Compound	Case	Functional	Remark	O 1s binding energy shift in the initial-state approximation, relative to the O mean in the pristine film [eV]	Change in the atom's initial-state O 1s binding energy on introducing the defect [eV]
amorphous InGaZnO4 (cooled at 270 K/ps)	O atom (bonded to 1 In, 1 Ga and 1 Zn; 2.85 Å from the defect) at an O vacancy holding one H (charge -1; as H on metal; the missing O was bonded to 2 In and 2 Zn; nearest metals Zn at 1.9 Å, In at 2.0 Å, In at 2.5 Å, Zn at 2.8 Å and In at 3.5 Å)	DFT (r2SCAN)	not checked against measurements; a learned potential made the glass; metals trap two of the electrons, and in HSE06 such forms are almost never as stable as charge +1; includes a lasting rearrangement of the glass; without the cell's charged background, about 0.2 eV higher per unit of positive charge; with the core hole its sign may differ	-0.13	-0.20